DFT results

polar Pca2₁ phase of ZrO2 with 3.12 cat.% Ba and compensating vacancies on 1.56% of O sites, film orientation (001), +2% biaxial strain, Zr31BaO63 simulation cell, one quasi-random structure
functional: r2SCAN+rVV10
effective coordination number of Ba: 7.0
mean bond length of Ba: 2.619 Å
effective coordination number of Zr: 6.4
mean bond length of Zr: 2.152 Å
effective coordination number of O: 3.2
mean bond length of O: 2.153 Å

monoclinic Hf0.5Zr0.5O2, space group P21/c, doped with barium (3.12% of cation sites) and containing 1.56% compensating oxygen vacancies, epitaxially strained to the (001) plane of the polar phase at -3% biaxial strain, in its own lowest-energy orientation, single Zr16Hf15BaO63 SQS
functional: r2SCAN+rVV10
effective coordination number of Ba: 5.9
mean bond length of Ba: 2.539 Å
effective coordination number of Hf: 6.5
mean bond length of Hf: 2.100 Å
effective coordination number of Zr: 6.5
mean bond length of Zr: 2.112 Å

monoclinic HfO2, space group P21/c, doped with barium (3.12% of cation sites) and containing 1.56% compensating oxygen vacancies, epitaxially strained to the (001) plane of the polar phase at -3% biaxial strain, in its own lowest-energy orientation, single Hf31BaO63 SQS
functional: r2SCAN+rVV10
effective coordination number of Ba: 5.9
mean bond length of Ba: 2.529 Å
effective coordination number of Hf: 6.5
mean bond length of Hf: 2.098 Å
effective coordination number of O: 3.3
mean bond length of O: 2.098 Å